r2SCAN-D4/SMD//B3LYP-D4 gives the aqueous cleavage of the Si-Si bond of Si(SiH3)(OH)2-SiH3 (a cluster model of silicon) by HF with acetic acid (3 further explicit waters, etchant at 1 mol/L, its parts already together, associative path) (remark: this method missed its lab check) an effective activation Gibbs energy at 25 °C (maximum rise above the lowest preceding minimum, reactants included) of 61.8 kJ mol⁻¹ and a decadic logarithm of the Eyring–Polanyi rate per bond in s⁻¹ at 25 °C with the pre-formed etchant complex at 1 mol dm⁻³ of 2.0.